formula  symmetry  theory  result
Mg3Hg  P63/mmc  r2SCAN  shortest Mg–Hg distance 2.78 angstrom
Mg3WO6  Pa-3, no. 205  r2SCAN  energy above the convex hull 73 meV atom⁻¹; cohesive energy per atom 5.72 eV/atom; calculated density 4.95 g/cc; formation energy per atom including spin-orbit coupling -2.704 eV/atom